cubic indium digermanate was studied in DFT-HSE06, where its calculated least direct gap equals 3.09 eV and its calculated band gap with spin-orbit coupling equals 3.06 eV. Measurements on In2Ge2O7 (C2/m) find a band gap of 4.43 eV.

Within DFT-HSE06, ThS2 [P-3m1] is found to have a calculated least direct gap of 3.95 eV and a calculated band gap with spin-orbit coupling of 3.77 eV.

Within DFT-r2SCAN, AgAlSi2As4 [I-4] is found to have a calculated least direct gap of 1.09 eV and a calculated band gap with spin-orbit coupling of 1.02 eV.

Within DFT-HSE06, NPSi [Pnma, No. 62] is found to have a calculated least direct gap of 2.56 eV.

Ba5O9Sn2 [I4/mmm, No. 139] was studied in DFT-HSE06, where its calculated least direct gap equals 4.14 eV.

Within DFT-HSE06, ordered In0.5Al0.5SiSe2S [C2, No. 5] is found to have a calculated least direct gap of 2.69 eV.

Within DFT-HSE06, CsH2Sb [Amm2, No. 38] is found to have a calculated least direct gap of 1.91 eV and a calculated band gap with spin-orbit coupling of 1.42 eV.

BGe2Li5O8 [P1, No. 1] was studied in B3LYP, where its calculated least direct gap equals 6.39 eV, its calculated band gap with spin-orbit coupling equals 6.34 eV and its density equals 3.40 g/cm³.